DFT results

| crystal | case | method | remark | result |
|---|---|---|---|---|
| hydroxylated wurtzite ZnO(0001), with 5.6 bridging OH per nm² | reaction O-H* + In(acac)3 → O-In(acac)2* + Hacac (first ligand exchange), 1.08 nm² cell | rev-vdW-DF2//r2SCAN+rVV10 | not checked against measurements; a bond of the adsorbed molecule has already changed; the polar slab has an unscreened field | adsorption energy before reaction (negative if bound) -2.19 eV |
| bare monoclinic HfO₂(1̄11) | reaction Ta(NMe2)5 → Ta(NMe2)4* + NMe2* (dissociative adsorption), slab model with a 1.31 nm² lateral cell | r2SCAN+rVV10 | not checked against measurements | adsorption energy before reaction (negative if bound) -2.30 eV; reaction energy from separated reactants to product -2.17 eV; reaction energy at the most stable site found, from separated reactants to product -3.57 eV |
| bare zinc-blende ZnS(110) | etch step CF3I(g) → CF3 (on 1 S) + I (on 1 Zn) (CF3I breaking its C-I bond), 1.22 nm² cell | RPBE//r2SCAN+rVV10 | not checked against measurements | adsorption energy before reaction (negative if bound) 0.10 eV; reaction energy relative to the separated reactants 0.00 eV |
| Ge(001)-(2×1) with all other surface sites capped by H | reaction Ge2H6(g) → GeH3* + GeH3* (dissociative adsorption; GeH3 goes to the Ge atom and GeH3 to the P atom) at the two atoms of one dimer (bare Ge and bare P), slab model with a 2.56 nm² lateral cell | HSE06-D3(BJ)//r2SCAN+rVV10 | not checked against measurements | adsorption energy before reaction (negative if bound) -0.52 eV; reaction energy from separated reactants to product -0.84 eV |